DFT results

| Formula | Symmetry | Case | Method | Remark | Interatomic separation r(Fe-O) for the 2 O atoms closest to Fe [angstrom] | Force constant k of the Fe–O stretch (2 nearest O atoms) [eV/Å²] | Distance from Fe to each of its 3rd to 4th closest O neighbors [angstrom] | Radial force constant per pair for the 3rd to 4th shortest Fe–O distances [eV/Å²] | d(Fe–O) for the 5th nearest O atom [angstrom] | Bond-stretching force constant k between Fe and its 5th closest O atom [eV/Å²] |
|---|---|---|---|---|---|---|---|---|---|---|
| ZnInGaO4 | R3m, #160 | Fe(Zn) defect, ordered model, q = +1, spin moment 5 μB | GGA-PBEsol | its small supercell probably lowers the symmetry | 1.92 | 7.6 | 1.92 | 7.9 | 2.39 | -1.0 |